Calculated properties

formula & symmetry & functional & formation enthalpy [eV per atom] \\
\hline
CaRhO6Br & P312 & LAK & -1.01 \\
TaTi2AlB8 & P6/mmm & AM05 & -0.76 \\
Cu2SbPS8 & C2 & DFT-LDA & -0.09 \\
Mo$_2$VNbSe$_8$ & Pmm2 & HSE06+D3(BJ) & -0.80 \\